Calculated properties

## SrPdF$_6$ in Fm$\bar{3}$m
r²SCAN+SOC results
computed VBM–CBM gap: 2.6 eV

## Sn2SeS in Pmc21
LDA results
volume per atom: 24 Å^3/atom

## LaInSe$_2$ in P2$_1$
PBE0 results
volume per atom: 28 Å^3/atom

## NaCaP in P$\bar{6}$2m
PBEsol results
elastic stiffness coefficient c$_{13}$: 22.64 GPa
elastic stiffness coefficient c$_{33}$: 100.1 GPa
elastic stiffness coefficient c$_{44}$: 34.69 GPa
Poisson's ratio (Voigt–Reuss–Hill average): 0.206
polycrystalline longitudinal elastic wave velocity v$_l$: 6.191 km/s
polycrystalline transverse sound velocity: 3.766 km/s

## Ag2ZnSiSSe3 in Cm, -1.6% biaxial strain in the (100) plane
HSE06 results
computed minimum direct band gap: 1.729 eV
E$_{strain}$: 3.747 meV per atom
average in-plane normal stress (+ tensile, − compressive): -1.586 GPa

## GeSi7 in Cm, -2.4% biaxial strain in the (001) plane
GW (G0W0 from r²SCAN) results
computed minimum direct band gap: 1.568 eV

## SrY$_2$Ag$_2$Au in I4mm
r²SCAN+SOC results
volume per atom: 25 Å^3/atom

## Mg$_5$Si in P$\bar{6}$2m
rev-vdW-DF2 results
enthalpy of formation: 0.1 eV/atom

## In5N4Sb in I-4
PBEsol results
remark: without LO-TO splitting
highest Γ-point phonon frequency: 516 cm-1

## GaAlPSb in Pmm2
PBEsol results
polycrystalline transverse sound velocity: 2.957 km/s
θ$_D$ from elastic constants: 337.9 K

## NaZrAsO$_5$ in C2/c
HSE06 results
computed minimum direct band gap: 5.102 eV
G$_{VRH}$: 37.51 GPa
aggregate Young's modulus Y (VRH): 94.93 GPa
Poisson's ratio (Voigt–Reuss–Hill average): 0.265
polycrystalline longitudinal elastic wave velocity v$_l$: 5.378 km/s
polycrystalline transverse sound velocity: 3.040 km/s

## ZnGa$_2$SnN$_4$ in I$\bar{4}$
RPA@r²SCAN results
enthalpy of formation: -0.3 eV/atom